First-principles data

monoclinic zirconia [P2_1/c], F-for-O substitution next to a Hf-for-Zr substitution, charge state +1, at the O site coordinated by 3 Zr at 2.05–2.16 Å | r²SCAN (remark: such values missed their lab check, which had only other elements) | Zr 3d E_B(defective) − E_B(pristine) in the initial-state picture for an atom 2.8 Å from the defect centre: 0.35 eV | Zr 3d E_B(defective) − E_B(pristine) in the initial-state picture for an atom 3.2 Å from the defect centre: 0.45 eV | Zr 3d E_B(defective) − E_B(pristine) in the initial-state picture for an atom 5.3 Å from the defect centre: 0.22 eV